DFT results

orthorhombic TaRhIrAl in Pmmm, No. 47; rMS-RPBEl; computed band-gap energy: 0.00 eV
wurtzite BeTe, at 2 GPa; DD-r2SCANH; computed band-gap energy: 3.15 eV [measured: BeTe (zinc blende, F-43m) at ambient pressure: band gap = 2.8 eV (300 K, indirect, optical reflection)]
tetragonal Cu₂Al₃ in I4/mmm, No. 139; HSE06 hybrid DFT; computed band-gap energy: 0.00 eV
gamma-CuI in F-43m, at 2 GPa; GW (G0W0@PBE); computed band-gap energy: 2.28 eV [measured: CuI (sphalerite, F-43m) at ambient pressure: band gap = 2.95 eV (298 K, direct)]